First-principles data

## rhombohedral Sn2TlKBr6 (R3)
PET-OMat-S (machine-learned potential) results
Hill shear modulus: 2.53 GPa
Young's modulus E in the Hill approximation: 6.58 GPa
maximum phonon frequency at Γ (simulation cell): 155.9 1/cm
mixing energy relative to TlSnBr3 and KSnBr3 in the R3c structure: 0.063 meV atom⁻¹
Voigt-Reuss-Hill Poisson ratio ν_VRH: 0.300
polycrystalline longitudinal sound velocity: 1.483 km s⁻¹

## triclinic AlPO3Se (P1)
SevenNet-l3i5 (machine-learned potential) results
Hill shear modulus: 18.31 GPa
Young's modulus E in the Hill approximation: 43.42 GPa
Voigt-Reuss-Hill Poisson ratio ν_VRH: 0.185
polycrystalline longitudinal sound velocity: 4.180 km s⁻¹
isotropic aggregate VS: 2.597 km s⁻¹
elastic Debye temperature θD: 320.3 K

## cubic ScKFr2I6 (Fm-3m)
PBEsol results
Hill shear modulus: 4.01 GPa
Young's modulus E in the Hill approximation: 10.88 GPa
elastic stiffness coefficient c11: 29.95 GPa
elastic stiffness coefficient c12: 4.13 GPa
elastic stiffness coefficient c44: 1.32 GPa

## ScAg4Al (F-43m)
PBEsol results
Hill shear modulus: 43.27 GPa
Young's modulus E in the Hill approximation: 114.5 GPa
elastic stiffness coefficient c11: 148.7 GPa
elastic stiffness coefficient c12: 87.55 GPa
elastic stiffness coefficient c44: 54.62 GPa
Voigt-Reuss-Hill Poisson ratio ν_VRH: 0.323

## orthorhombic CdSb2 (Pna2_1)
PET-OMat-S (machine-learned potential) results
Hill shear modulus: 14.26 GPa
Young's modulus E in the Hill approximation: 36.95 GPa
maximum phonon frequency at Γ (simulation cell): 167.9 1/cm
Voigt-Reuss-Hill Poisson ratio ν_VRH: 0.296
polycrystalline longitudinal sound velocity: 3.058 km s⁻¹
isotropic aggregate VS: 1.647 km s⁻¹

## rhombohedral Al2Ga2In3P7 (R3m)
PET-OMAD-S+D3(BJ) (machine-learned potential) results
Hill shear modulus: 34.97 GPa
Young's modulus E in the Hill approximation: 91.21 GPa
elastic stiffness coefficient c11: 130.7 GPa
elastic stiffness coefficient c12: 53.47 GPa
elastic stiffness coefficient c13: 45.49 GPa
elastic stiffness coefficient c33: 148.4 GPa

## orthorhombic Cd3MgSe2Te2 (Cmm2)
PET-OMAD-S (machine-learned potential) results
Hill shear modulus: 13.00 GPa
Young's modulus E in the Hill approximation: 35.45 GPa
Voigt-Reuss-Hill Poisson ratio ν_VRH: 0.364
polycrystalline longitudinal sound velocity: 3.407 km s⁻¹
isotropic aggregate VS: 1.575 km s⁻¹
elastic Debye temperature θD: 168.7 K

## alpha-SnS (Pnma), at 4.5 GPa
PBEsol results
Hill shear modulus: 35.81 GPa
Young's modulus E in the Hill approximation: 91.02 GPa
Voigt-Reuss-Hill Poisson ratio ν_VRH: 0.271
polycrystalline longitudinal sound velocity: 4.422 km s⁻¹
isotropic aggregate VS: 2.479 km s⁻¹
elastic Debye temperature θD: 295.5 K
expt.: SnS (Pnma) at ambient pressure: shear modulus = 14.5 GPa (ultrasonic pulse echo), Young's modulus = 39.6 GPa (ultrasonic pulse echo), Poisson's ratio = 0.37 (ultrasonic pulse echo), longitudinal speed of sound = 3715 m/s (ultrasonic pulse echo), transverse speed of sound = 1701 m/s (ultrasonic pulse echo), Debye temperature = 198 K (from elastic constants, ultrasonic pulse echo)

## trigonal V2Na2MgBaO8 (P-3)
PET-OMAD-S (machine-learned potential) results
Hill shear modulus: 33.64 GPa
Young's modulus E in the Hill approximation: 87.29 GPa
elastic stiffness coefficient c11: 121.3 GPa
elastic stiffness coefficient c12: 58.51 GPa
elastic stiffness coefficient c13: 40.00 GPa
elastic stiffness coefficient c33: 127.7 GPa

## Cu2ZnSiS2Se2 (C2)
MACE-MPA-0 (machine-learned potential) results
Hill shear modulus: 26.59 GPa
Young's modulus E in the Hill approximation: 70.61 GPa
Voigt-Reuss-Hill Poisson ratio ν_VRH: 0.328
polycrystalline longitudinal sound velocity: 4.767 km s⁻¹
isotropic aggregate VS: 2.413 km s⁻¹
elastic Debye temperature θD: 296.1 K

## tetragonal WVTi2N2 (P4mm)
PET-MAD-S 1.6 (machine-learned potential) results
Hill shear modulus: 62.08 GPa
Young's modulus E in the Hill approximation: 165.0 GPa
elastic stiffness coefficient c11: 364.7 GPa
elastic stiffness coefficient c12: 176.3 GPa
elastic stiffness coefficient c13: 169.5 GPa
elastic stiffness coefficient c33: 132.4 GPa

## rhombohedral Cu3Rb2KP2 (R-3m)
PET-OMAD-S (machine-learned potential) results
Hill shear modulus: 7.36 GPa
Young's modulus E in the Hill approximation: 20.10 GPa
elastic stiffness coefficient c11: 37.21 GPa
elastic stiffness coefficient c12: 11.96 GPa
elastic stiffness coefficient c13: 20.73 GPa
elastic stiffness coefficient c33: 50.69 GPa

## tetragonal tantalum arsenide (TaAs) (I4_1md)
r2SCAN results
Hill shear modulus: 104.1 GPa
Young's modulus E in the Hill approximation: 263.7 GPa
elastic stiffness coefficient c11: 323.9 GPa
elastic stiffness coefficient c12: 151.8 GPa
elastic stiffness coefficient c13: 121.0 GPa
elastic stiffness coefficient c33: 273.0 GPa

## tetragonal Ti2LaBaO5 (P4/mmm)
MACE-MPA-0 (machine-learned potential) results
Hill shear modulus: 74.78 GPa
Young's modulus E in the Hill approximation: 192.8 GPa
elastic stiffness coefficient c11: 293.4 GPa
elastic stiffness coefficient c12: 136.3 GPa
elastic stiffness coefficient c13: 90.23 GPa
elastic stiffness coefficient c33: 196.0 GPa

## MgSnTe2 (R-3m)
MACE-MPA-0 (machine-learned potential) results
Hill shear modulus: 22.89 GPa
Young's modulus E in the Hill approximation: 57.83 GPa
elastic stiffness coefficient c11: 66.78 GPa
elastic stiffness coefficient c12: 23.54 GPa
elastic stiffness coefficient c13: 29.40 GPa
elastic stiffness coefficient c33: 68.77 GPa

## monoclinic CdRuSrH6 (Cm)
PET-OMAD-S+D3(BJ) (machine-learned potential) results
Hill shear modulus: 31.69 GPa
Young's modulus E in the Hill approximation: 79.73 GPa
Voigt-Reuss-Hill Poisson ratio ν_VRH: 0.258
polycrystalline longitudinal sound velocity: 4.144 km s⁻¹
isotropic aggregate VS: 2.366 km s⁻¹
elastic Debye temperature θD: 363.2 K

## monoclinic BiSbSTeSe (Cm)
SevenNet-0+D3(BJ) (machine-learned potential) results
Hill shear modulus: 13.16 GPa
Young's modulus E in the Hill approximation: 35.74 GPa
maximum phonon frequency at Γ (simulation cell): 239.4 1/cm
mixing energy relative to BiSbSTe2 and BiSbSSe2 in the C2/m structure: -4.909 meV atom⁻¹
Voigt-Reuss-Hill Poisson ratio ν_VRH: 0.358

## trigonal cobalt metaphosphate (CoP2O6) (P-31m)
HSE06 results
remark: not the ground state
Hill shear modulus: 116.6 GPa
Young's modulus E in the Hill approximation: 293.6 GPa
elastic stiffness coefficient c11: 534.7 GPa
elastic stiffness coefficient c12: 183.6 GPa
elastic stiffness coefficient c13: 74.71 GPa
elastic stiffness coefficient c33: 256.9 GPa

## HfAuAg2 (I4/mmm)
PET-OMat-S (machine-learned potential) results
Hill shear modulus: 32.58 GPa
Young's modulus E in the Hill approximation: 90.05 GPa
elastic stiffness coefficient c11: 153.1 GPa
elastic stiffness coefficient c12: 129.9 GPa
elastic stiffness coefficient c13: 109.7 GPa
elastic stiffness coefficient c33: 144.8 GPa

## cubic PdFe4Hf (F-43m)
MACE-MPA-0 (machine-learned potential) results
Hill shear modulus: 88.67 GPa
Young's modulus E in the Hill approximation: 230.5 GPa
elastic stiffness coefficient c11: 295.4 GPa
elastic stiffness coefficient c12: 139.9 GPa
elastic stiffness coefficient c44: 96.81 GPa
Voigt-Reuss-Hill Poisson ratio ν_VRH: 0.300

## tetragonal CdCuAgSiTe4 (I-4)
SevenNet-l3i5 (machine-learned potential) results
Hill shear modulus: 14.51 GPa
Young's modulus E in the Hill approximation: 38.85 GPa
elastic stiffness coefficient c11: 54.19 GPa
elastic stiffness coefficient c12: 34.53 GPa
elastic stiffness coefficient c13: 33.95 GPa
elastic stiffness coefficient c33: 49.04 GPa

## monoclinic Ti6ZrHf2CN2 (Cm)
PET-OMat-S (machine-learned potential) results
Hill shear modulus: 70.04 GPa
Young's modulus E in the Hill approximation: 178.7 GPa
maximum phonon frequency at Γ (simulation cell): 645.6 1/cm
mixing energy relative to Zr3Ti6CN2 and Hf3Ti6CN2 in the C2/m structure: 0.945 meV atom⁻¹
Voigt-Reuss-Hill Poisson ratio ν_VRH: 0.276
polycrystalline longitudinal sound velocity: 5.667 km s⁻¹

## MoNb2N3 (P63/mmc)
MACE-MPA-0 (machine-learned potential) results
Hill shear modulus: 127.6 GPa
Young's modulus E in the Hill approximation: 338.3 GPa
elastic stiffness coefficient c11: 498.1 GPa
elastic stiffness coefficient c12: 212.0 GPa
elastic stiffness coefficient c13: 236.7 GPa
elastic stiffness coefficient c33: 543.1 GPa

## rhombohedral Sb2S2Se (R-3m)
rVV10 results
Hill shear modulus: 22.82 GPa
Young's modulus E in the Hill approximation: 57.28 GPa
elastic stiffness coefficient c11: 89.02 GPa
elastic stiffness coefficient c12: 29.56 GPa
elastic stiffness coefficient c13: 23.19 GPa

## Mg2YPd3 (P4/mmm)
PET-MAD-S 1.6 (machine-learned potential) results
Hill shear modulus: 31.01 GPa
Young's modulus E in the Hill approximation: 82.71 GPa
elastic stiffness coefficient c11: 105.3 GPa
elastic stiffness coefficient c12: 63.30 GPa
elastic stiffness coefficient c13: 72.33 GPa
elastic stiffness coefficient c33: 124.9 GPa

## tetragonal In2CdGeN4 (I-42m)
PBEsol results
Hill shear modulus: 60.83 GPa
Young's modulus E in the Hill approximation: 160.2 GPa
elastic stiffness coefficient c11: 202.1 GPa
elastic stiffness coefficient c12: 119.8 GPa
elastic stiffness coefficient c13: 124.2 GPa
elastic stiffness coefficient c33: 175.7 GPa

## tetragonal Al2GaTa (I4/mmm)
PET-OMat-S (machine-learned potential) results
Hill shear modulus: 74.66 GPa
Young's modulus E in the Hill approximation: 187.6 GPa
elastic stiffness coefficient c11: 201.6 GPa
elastic stiffness coefficient c12: 125.0 GPa
elastic stiffness coefficient c13: 65.81 GPa
elastic stiffness coefficient c33: 237.8 GPa

## cubic Na8SeS3 (Pm-3m)
PET-OMat-S (machine-learned potential) results
Hill shear modulus: 14.24 GPa
Young's modulus E in the Hill approximation: 35.29 GPa
maximum phonon frequency at Γ (simulation cell): 228.2 1/cm
mixing energy relative to Na2Se and Na2S in the Fm-3m structure: 3.262 meV atom⁻¹
Voigt-Reuss-Hill Poisson ratio ν_VRH: 0.239
polycrystalline longitudinal sound velocity: 4.514 km s⁻¹

## chalcopyrite copper indium sulfide (I-42d)
r2SCAN results
Hill shear modulus: 27.23 GPa
Young's modulus E in the Hill approximation: 72.64 GPa
elastic stiffness coefficient c11: 93.36 GPa
elastic stiffness coefficient c12: 61.65 GPa
elastic stiffness coefficient c13: 62.51 GPa
elastic stiffness coefficient c33: 95.12 GPa

## Zn3Cd2HgTe6 (P3m1)
PET-MAD-S 1.6 (machine-learned potential) results
Hill shear modulus: 18.06 GPa
Young's modulus E in the Hill approximation: 47.38 GPa
elastic stiffness coefficient c11: 68.17 GPa
elastic stiffness coefficient c12: 28.38 GPa
elastic stiffness coefficient c13: 26.01 GPa
elastic stiffness coefficient c33: 80.87 GPa

## trigonal Al6N4PAs (P3m1)
PET-OMAD-S (machine-learned potential) results
Hill shear modulus: 37.83 GPa
Young's modulus E in the Hill approximation: 102.8 GPa
elastic stiffness coefficient c11: 161.8 GPa
elastic stiffness coefficient c12: 70.92 GPa
elastic stiffness coefficient c13: 109.5 GPa
elastic stiffness coefficient c33: 234.7 GPa

## TiZr2MoN4 (P3m1)
r2SCAN results
remark: doubtful
Hill shear modulus: 150.5 GPa
Young's modulus E in the Hill approximation: 379.4 GPa
elastic stiffness coefficient c11: 447.5 GPa
elastic stiffness coefficient c12: 119.4 GPa
elastic stiffness coefficient c13: 165.8 GPa
elastic stiffness coefficient c33: 621.9 GPa